First-principles data

Formula & Symmetry & System & Method & Lattice constant a [Å] & c lattice constant [Å] & Density [g/cm³] & Mean nearest-neighbour distance [Å] & avg. NN distance at the Te site (4 neighbors) [Å] \\
\hline
Zn$_{2}$HgMg$_{2}$Te$_{5}$ & I-4m2, no. 119 & under an applied pressure of 1.5 GPa & r2SCAN & 4.428 & 31.54 & 5.467 & 2.692 & 2.720 \\